{"compound": "CH₂CNHCH₂ on Co/Si-terminated CoSi(100)", "method": "rev-vdW-DF2", "net adsorbate charge (Bader partitioning of the electron density) [e]": -1.12, "adsorption-induced work function change at a coverage of one adsorbate per 1.17 nm² [eV]": -0.75, "highest harmonic wavenumber of the adsorbate [cm-1]": 3355}
{"compound": "amorphous HfO2 with 6.7 OH per nm², after replacing 6.7 OH per nm² by Br", "system": "1.20 nm² cell", "method": "r2SCAN+rVV10", "remark": "a rebuilt layer, which a real surface needn't reach; one patch of a glass that a learned potential made", "total number of ruptured back bonds in the cell": 1}
{"compound": "H-covered Si₀.₅Ge₀.₅(100)-(2×1) in which both atoms of every dimer carry one H each", "system": "reaction Mo(CO)6 → Mo(CO)5* + CO, in-plane cell area 1.22 nm²", "method": "rev-vdW-DF2//r2SCAN+rVV10", "remark": "not checked against measurements; one random arrangement of the alloy", "reaction energy to the adsorbed products, relative to the separated reactants [eV]": 0.33, "reaction energy from the separated reactants to the separated products [eV]": 0.52, "by-product desorption energy [eV]": 0.19}
{"compound": "W self-diffusion along the Σ5 (310)[001] symmetric tilt grain boundary in bcc W", "method": "GGA-PBEsol", "remark": "the same calculation in r2SCAN missed its lab check", "Em^vac along [001] for W [eV]": 1.59, "Em^vac along [13̄0] for W [eV]": 1.77, "diffusion barrier of the W self-interstitial along [001] [eV]": 0.14, "diffusion barrier of the W self-interstitial along [13̄0] [eV]": 0.84}